DFT results

DFT-r2SCAN predicts that tetragonal As₂CaHfO₈ (I-4m2, No. 119) has a field gradient Vzz (Ca) of 2.43 ×10²¹ V/m², a field gradient's asymmetry (Ca) of 0.00, a quadrupole coupling size (Ca) of 2.40 MHz, a highest NQR line (Ca) of 0.513 MHz, a field gradient Vzz (Hf) of -9.57 ×10²¹ V/m² and a field gradient's asymmetry (Hf) of 0.00.